Simulation summary

When CsKCrF<sub>6</sub> in F-43m (in the unit cell of CsKMoF<sub>6</sub>) is calculated with DFT-LDA, the net magnetic moment μ is 0.22 μB/atom.